Calculated properties

Crystal  Symmetry  Case  Theory  Remark  Energy of formation [eV]
Ti3MoSi2C6  C2, no. 5  neutral C monovacancy (V_C) (site 1 of 3), 36-atom cell, chemical potentials of the pure elements  PET-OMat-S (machine-learned potential)  -  1.17
RuPd2NiGe2  P-4m2  neutral Ni vacancy, 24-atom cell, from the pure elements  LDA  doubtful: it includes the strain energy of another functional's geometry  0.26
ordered Sc0.8In0.2N  R-3m, no. 166  neutral Sc monovacancy (V_Sc) (site 2 of 2), 30-atom cell, chemical potentials of the pure elements  optB88-vdW  doubtful: it includes the strain energy of another functional's geometry  9.76
Hf5Ga3  P63/mcm, no. 193  neutral Ga interstitial (Ga_i), supercell of 32 atoms, under gallium-rich conditions  rev-vdW-DF2  doubtful: it includes the strain energy of another functional's geometry  0.22
Li7Mg  P-6m2, no. 187  neutral H interstitial (H_i), supercell of 48 atoms, under magnesium-rich conditions  r2SCAN  -  -0.45
NbW3S7Se  P3m1, no. 156  neutral S monovacancy (V_S) (site 4 of 7), 36-atom cell, chemical potentials of the pure elements  PBE  doubtful: it includes the strain energy of another functional's geometry  2.29
Bi2O2Se  I4/mmm, no. 139  neutral Se interstitial (Se_i), 25-atom cell, chemical potentials of the pure elements  revTPSS  doubtful: it includes the strain energy of another functional's geometry  2.77
ordered Sc0.25Ga0.25Al0.5N  Pm, no. 6  neutral N monovacancy (V_N) (next to 1 Al, 1 Ga and 2 Sc), biaxial ε∥ = +3% in (010) (parent hex. {11-20}), 32 atoms per cell, pure-element chemical potentials  r2SCAN  doubtful: it includes the strain energy of another functional's geometry  4.03
WTiN2  P-3m1, no. 164  neutral W monovacancy (V_W), 36-atom cell, chemical potentials of the pure elements  AM05  doubtful: it includes the strain energy of another functional's geometry  2.01
GeSb2SeTe3  -  neutral Se monovacancy (V_Se) in a sheet, 28-atom cell, chemical potentials of the pure elements  LDA  -  1.77
ordered Si0.5Ge2.5N4  I-4, no. 82  neutral Ge monovacancy (V_Ge) (site 1 of 2), 28-atom cell, chemical potentials of the pure elements  SevenNet-l3i5 (machine-learned potential)  -  8.14
Os4Cd3Si3  C2/m, no. 12  neutral Cd-on-Os antisite (Cd_Os) (next to 5 Cd, 4 Os and 4 Si), 30-atom cell, chemical potentials of the pure elements  PET-MAD-S 1.6 (machine-learned potential)  -  0.12
GaP  -  neutral P-on-Ga antisite (P_Ga), supercell of 32 atoms, under phosphorus-rich conditions  r²SCAN+D3(BJ)  doubtful: it includes the strain energy of another functional's geometry  2.23
Sc4Y2O9  R3, no. 146  neutral Y monovacancy (V_Y) (7-fold site), 60-atom cell, chemical potentials of the pure elements  r2SCAN  -  13.41
ordered In0.4Ga0.6N  R3m, no. 160  neutral N monovacancy (V_N) (site 5 of 5), 30-atom cell, chemical potentials of the pure elements  LDA  doubtful: it includes the strain energy of another functional's geometry  3.75
ordered Sn0.5Ge0.5O2  P2/c, no. 13  neutral O monovacancy (V_O) (next to 2 Ge and 1 Sn), 24-atom cell, chemical potentials of the pure elements  r²SCAN+D3(BJ)-ATM  doubtful: it includes the strain energy of another functional's geometry  4.26
Ru3Pt5  C2/m, no. 12  neutral Ru monovacancy (V_Ru) (next to 4 Pt and 8 Ru), supercell of 24 atoms, under ruthenium-rich conditions  PET-MAD-S 1.6 (machine-learned potential)  -  1.65
GaAl2As3  P3m1, no. 156  neutral Al monovacancy (V_Al) (site 2 of 2), 24-atom cell, chemical potentials of the pure elements  PBEsol  doubtful  3.58
CdHg2Zn3Te6  P3m1  neutral Hg vacancy (site 1 of 2), 36-atom cell, from the pure elements  LDA  -  0.99
GeSi2C2Sn  I-4m2  neutral C vacancy, 30-atom cell, from the pure elements  PBEsol  -  -0.43
TaMo3S4Se4  P3m1, no. 156  neutral Mo-on-Se antisite (Mo_Se) (site 2 of 4), 36-atom cell, chemical potentials of the pure elements  optB88-vdW  doubtful: it includes the strain energy of another functional's geometry  4.01
Ru2CoNiAl4  R-3m  neutral Co-on-Ni antisite, 32-atom cell, from the pure elements  PBEsol  -  0.28
AuCd  R-3m, no. 166  neutral Cd-on-Au antisite (Cd_Au), supercell of 32 atoms, under gold-rich conditions  PBEsol  -  0.33
Ni3Au2Cd3  Pmmm  neutral Au vacancy (next to 4 Cd and 8 Ni), 32-atom cell, from the pure elements  PBE  -  1.25